HSE06-D3(BJ)//r2SCAN+rVV10 run on hydrogen-covered silicon (001)-2×1 surface with its in-plane lattice parameter changed by +3.0%, neutral C atom on Si's site, cell cross-section 2.51 nm² parallel to the surface (remark: r2SCAN+rVV10 missed its lab check) finished: ΔE(9→top), negative when favorable = -1.17 eV, E(layer 2) − E(layer 9) = -0.44 eV, E_seg(9→3), inter-row site, negative = favourable = 0.55 eV, E_seg, 9th → 3rd layer, under a dimer row (negative if favorable) = -0.66 eV, segregation energy to the 4th atomic layer from the 9th, between the dimer rows (negative = energetically favored) = 0.32 eV, segregation energy to the 4th atomic layer from the 9th, under a dimer row (negative = energetically favored) = -0.47 eV
r2SCAN+rVV10 run on clean Si(001)-2×1, calculated in a cell of four dimers, neutral Sb atom on Si's site, 1.18 nm² cell (remark: this method missed its lab check) finished: ΔE(9→top), negative when favorable = -1.76 eV, E(layer 2) − E(layer 9) = -0.60 eV, E_seg(9→3), inter-row site, negative = favourable = -0.51 eV, E_seg, 9th → 3rd layer, under a dimer row (negative if favorable) = -0.31 eV, segregation energy to the 4th atomic layer from the 9th, between the dimer rows (negative = energetically favored) = -0.46 eV, segregation energy to the 4th atomic layer from the 9th, under a dimer row (negative = energetically favored) = -0.40 eV
r2SCAN+rVV10 run on Br-passivated Si(001)-(2×1), neutral Ge atom on Si's site, cell cross-section 2.36 nm² parallel to the surface (remark: this method missed its lab check) finished: ΔE(9→top), negative when favorable = 0.20 eV, E(layer 2) − E(layer 9) = -0.03 eV, E_seg(9→3), inter-row site, negative = favourable = -0.02 eV, E_seg, 9th → 3rd layer, under a dimer row (negative if favorable) = 0.02 eV, segregation energy to the 4th atomic layer from the 9th, between the dimer rows (negative = energetically favored) = -0.03 eV, segregation energy to the 4th atomic layer from the 9th, under a dimer row (negative = energetically favored) = 0.03 eV